crystal; space group; case; functional; remark; result
GaN(10-10), with one NH2 on each top Ga and one H on each top N; -; "surface N atom (bonded to 3 Ga, and to Ga of the adsorbate; 1.7 Å below the adsorbate-free surface's top heavy atom) beside the adsorbed product of the step N-H* + GaMe3 → N-GaMe2* + CH4, coverage 1.01 per nm²"; r²SCAN+rVV10; the product may have lower forms; "minimum bond distance r_min(N–Ga) 1.94 Å; longest N-Ga bond distance 1.96 Å; N(surface)-Ga(adsorbate) bond distance 2.00 Å"
hydroxylated α-cristobalite SiO2(101) (single silanols, 4.9 OH/nm²); -; reaction O-H* + SnCl4 → O-SnCl3* + HCl (first ligand exchange), 1.63 nm² surface cell; r²SCAN+rVV10; -; "calculated gap between the highest occupied and lowest unoccupied levels of the unreacted thin slab (surface states included) 6.71 eV; calculated gap between the highest occupied and lowest unoccupied levels of the reacted thin slab (surface states included, any gaseous product removed) 4.05 eV"
zircon (ZrSiO4); -; interstitial N (N(i)), atoms exchanged with reservoirs of the pure elements; rev-vdW-DF2 with HSE06 band edges; "a lower state may be missing; not checked against measurements"; "formation energy (E_F = E_g/2) 4.76 eV; ground-state defect charge for E_F − E_V = E_g/2 -1 e"
N(CH3)2 on Si-precovered (11.8 nm⁻²), Si-terminated TaSi2(10-12); -; 1.53 nm² surface supercell; RPBE//rev-vdW-DF2; the same calculation in rev-vdW-DF2 missed its lab check on clean surfaces; "ΔE_f (vs. CH4(g), NH3(g), H2(g)) 1.62 eV; ΔE_ads relative to the clean surface (positive = weaker adsorption) -0.21 eV"
hydroxylated (-111) surface of monoclinic HfO2 with 2.3 terminal and 2.3 bridging OH groups per nm²; -; "C atom (in C2CoNO3; bonded to O and Co; one of 2 alike) of the adsorbed product of the step Co(CO)3(NO) → Co(CO)2(NO)* + CO, adsorbed at an areal density of 0.76/nm²"; PBEsol ΔSCF on r²SCAN+rVV10 geometries; "not checked against measurements; the product may have lower forms; less sure, as electrons probably drifted into a level that the hole pulls down"; C 1s core-level shift with respect to the C atom bound to O and Co in gaseous Co(CO)3(NO) -1.85 eV
B-Ta2O5; C2/c; interstitial Cu, with the pure elements as reservoirs; HSE06; "a lower state may be missing; not checked against measurements"; formation energy (E_F = E_g/2) 0.06 eV
tantalum nitride; #187; Ga on the N site (Ga(N)), rich limits from the elemental reference phases or the onset of spontaneous vacancy formation, neglecting secondary compound phases; r2SCAN; "not checked against measurements; may not be converged with the cell's size"; "Ga impurity formation energy in the Ta-rich limit, referenced to bulk Ga 5.96 eV; Ga impurity formation energy in the N-rich limit, referenced to bulk Ga 8.61 eV"
monoclinic zirconia; #14; Ba on the Zr site (Ba(Zr)), overall spin moment 1 μB when the defect charge is -1, 0 μB when it is -2; HISS; "one charge is never the lowest (negative U); the host also self-traps holes; from an extrapolated curve; such barriers missed their lab check, and real ones can be far lower"; classical barrier for hole capture at charge state -2 (configuration-coordinate diagram) 0.06 eV
the aqueous cleavage of the In-P bond of In(OH)2(H2O)-PH2 (a cluster model of InP) by HBr; -; 3 further explicit waters, etchant at 1 mol/L, its parts already together, a path on which the metal first binds the new group; LC-ωPBE-D3(BJ)/SMD//B3LYP-D4; "this method missed its lab check; the change with temperature is unreliable; the metal has fewer neighbors than in many solids, so may react far more easily than its film; the metal may hold too few waters; ωB97M-V's barriers on metals are below measured ones"; log10 of the Eyring rate constant per bond (s⁻¹) at 80 °C and 1 M preassociated etchant 1.0
WN; Pm-3m; Sb on W's site; RPBE on r²SCAN geometries; not checked against measurements; Sb impurity formation energy, referenced to bulk Sb and bulk W 4.90 eV
wurtzite GaN co-doped with Mg (8.33% of cation sites) and Zr (8.33% of cation sites); -; (0001)-oriented film at 0% biaxial strain, single Ga40Mg4Zr4N48 special quasirandom structure, lowest unconstrained polarization-switching path found for 48 formula units; HSE06 on r²SCAN+rVV10 geometries; not checked against measurements; polarization switching barrier 95.1 meV per formula unit
sapphire (alumina); -; La-vacancy pair (La(Al)–V(O)), overall spin moment 1 μB when the defect charge is +3, 0 μB when it is +2; HISS; this method missed its lab check; "trap level E_t − E_v (+3/+2) 0.76 eV; trap depth E_c − E_t (+3/+2) 8.69 eV"
a-InGaZnO (In:Ga:Zn = 1:4:1); -; "In atom (bonded to 5 O; 2.84 Å from the defect) at interstitial H (charge -1; as H on metal; nearest metals In at 1.8 Å, Ga at 2.2 Å, Ga at 2.5 Å, Ga at 2.7 Å and In at 2.8 Å)"; r2SCAN; "not checked against measurements; a learned potential made the glass; usually not the lowest form at this charge; includes a lasting rearrangement of the glass; without the cell's charged background, about 0.2 eV higher per unit of positive charge; with the core hole its sign may differ"; "In 1s XPS binding energy shift (initial-state approximation) referenced to the mean of all In sites in the defect-free film 0.14 eV; initial-state indium 1s core-electron binding energy minus that of the same atom without the defect 0.01 eV"
Cl2 on an initially clean (110) surface of GaAs; -; associative (non-dissociative) adsorption at 0.74 nm⁻²; ωB97M-V//r²SCAN+rVV10; "the same calculation in r2SCAN+rVV10 missed its lab check; at best metastable, as a reacted form is lower in r2SCAN+rVV10"; adsorption energy, defined as E(adsorbate/surface) − E(surface) − E(free adsorbate) -0.01 eV
the gas-phase oxidative addition Pt(CH3)2(cod) + N2H4 → Pt(CH3)2(NH2)2(cod); -; cod: 1,5-cyclooctadiene; r²SCAN-D4//ωB97X-D3(BJ); "the same calculation in ωB97M-V missed its lab check on transition metals' reaction enthalpies; the path may end in a higher isomer of the product"; ΔH of reaction at 298 K 16.5 kJ mol⁻¹
amorphous In-Ga-O with In:Ga = 1:2; -; O atom (neighbours Ga at 1.88 Å (which has 5 O), In at 2.11 Å (6 O), In at 2.14 Å (6 O), In at 2.43 Å (6 O)), quenched structure 4, no defects; r²SCAN ΔSCF; "not checked against measurements; a learned potential made the glass"; O 1s BE shift vs. mean O BE of the defect-free film -0.04 eV